First-principles data

Compound & Symmetry & Functional & Magnetic moment [μB/atom] \\
\hline
Fe6Ge2P & P-62m & DFT (r2SCAN) & 1.41 \\